Calculated properties

We ran rev-vdW-DF2 on a neutral Si vacancy (site 5 of 11) in Ge3Si11 [R3m] (42-atom cell, Si-rich) (remark: doubtful: it includes the strain energy of another functional's geometry) and found that its formation energy is 2.9 eV.